Sn2InAl2PtSr3 [Amm2, No. 38]
functional: GGA-PBEsol
cell volume per atom: 25 A^3/atom